We ran MACE-MPA-0 (machine-learned potential) on Zn6GeO8 (space group Fm-3m) and found that its G$_H$ is 53.27 GPa, its modulus of elasticity (Hill average) is 142.8 GPa, its elastic modulus C$_{11}$ is 196.7 GPa, its elastic modulus C$_{12}$ is 126.2 GPa, its elastic modulus C$_{44}$ is 70.23 GPa and its highest phonon frequency at q = 0 for the cell used in the calculation is 550.3 cm-1.

When CoCu$_5$Pt$_4$ (space group P-1) is calculated with EAM (force field), the G$_H$ is 48.02 GPa, the modulus of elasticity (Hill average) is 132.3 GPa, the Poisson's ratio ν$_H$ in the Hill approximation is 0.378, the polycrystalline longitudinal elastic wave velocity v$_l$ is 3.967 km s⁻¹, the polycrystalline shear wave velocity is 1.760 km s⁻¹ and the θ$_D$ from the mean sound velocity is 255.5 K.